Calculated properties

According to DFT-r2SCAN, RhAl2 in Fm-3m has a modulus of rigidity (G) of 39 GPa and an elastic modulus (E) of 107 GPa. According to r2SCAN+D4, Sb2Po3 in R-3m has a modulus of rigidity (G) of 20 GPa and an elastic modulus (E) of 51 GPa. At the DFT-r2SCAN level, NiRh2 in Immm shows a modulus of rigidity (G) of 115 GPa and an elastic modulus (E) of 296 GPa. At the DFT-r2SCAN level, BaAc3Cu2N4 in Amm2 shows a modulus of rigidity (G) of 45 GPa and an elastic modulus (E) of 117 GPa. According to DFT-r2SCAN, Y2ScNi2 in R-3 has a modulus of rigidity (G) of 9 GPa and an elastic modulus (E) of 26 GPa. At the DFT-r2SCAN level, GaNbSc2C2 in P63/mmc shows a modulus of rigidity (G) of 97 GPa and an elastic modulus (E) of 237 GPa. At the r2SCAN+U level, IrNi16CuO18 in P312 shows a modulus of rigidity (G) of 89 GPa and an elastic modulus (E) of 233 GPa. According to DFT-r2SCAN, perovskite IrSrO3 has a modulus of rigidity (G) of 64 GPa and an elastic modulus (E) of 172 GPa. According to DFT-r2SCAN, RaO in Fm-3m has a modulus of rigidity (G) of 32 GPa and an elastic modulus (E) of 83 GPa. At the DFT-r2SCAN level, TaNiPt2 in I4/mmm shows a modulus of rigidity (G) of 120 GPa and an elastic modulus (E) of 314 GPa. According to r2SCAN+rVV10, PdMg2O4 in Imma has a modulus of rigidity (G) of 63 GPa and an elastic modulus (E) of 167 GPa. At the DFT-r2SCAN level, RuTi16Mg15O48 in R3 shows a modulus of rigidity (G) of 88 GPa and an elastic modulus (E) of 226 GPa. According to DFT-r2SCAN, B7C2N7 in Cm has a modulus of rigidity (G) of 94 GPa and an elastic modulus (E) of 228 GPa. According to DFT-r2SCAN, ReScCu4Cs2Te4Se4 in C2 has a modulus of rigidity (G) of 11 GPa and an elastic modulus (E) of 27 GPa. At the r2SCAN+rVV10 level, Mg2Ca7Sb2Te6 in P-3m1 shows a modulus of rigidity (G) of 27 GPa and an elastic modulus (E) of 66 GPa. At the DFT-r2SCAN level, Hf3Nb2Sb3 in I4cm shows a modulus of rigidity (G) of 51 GPa and an elastic modulus (E) of 135 GPa.